* PdAsS (Pca21, orthorhombic): r2SCAN, for the best-conducting or the mean polarisation (remark: above a zero of ε1 at 0.96 eV that is too damped to count) energy of the lowest plasmon for the best-conducting or the mean polarisation 20.31 eV